Calculated properties

At the HSE level, In on Sn's site in rutile SnO2 [P42/mnm] (charge 0, spin 1/2, about Cs symmetry, nucleus: Sn with 6 O at 2.01 to 2.17 Å, 2.17 Å from the atom with the most spin) (remark: the isotropic part lacks core polarization) shows a ¹¹⁹Sn isotropic hyperfine parameter of 102 MHz and an anisotropic part (A∥ − a)/2 of the ¹¹⁹Sn hyperfine interaction of 5.48 MHz.
According to DD-PBE0 on HSE06 geometries, a Sn–vacancy defect pair (Sn_Ga–V_Ga) in GaAs (charge -1, spin 1/2, about C1 symmetry, nucleus: Sn with 4 As at 2.58 to 2.61 Å, part of the defect, 4.6 Å from the atom with the most spin) (remark: probably depends on the cell's size; sensitive to the k-mesh; rough, as it's sensitive to the k-mesh; the isotropic part lacks core polarization) has a ¹¹⁹Sn isotropic hyperfine parameter of 5.74 MHz and an anisotropic part (A∥ − a)/2 of the ¹¹⁹Sn hyperfine interaction of -1.29 MHz.